Calculated properties

At the r2SCAN level, tetragonal AlNaCs$_{2}$Br$_{5}$F [No. 107] (remark: doubtful: the cell and its end members may not have kept one structure) shows an energy of mixing from Cs2NaAlF6 and Cs2NaAlBr6 in the Fm-3m structure of 10.96 meV/atom.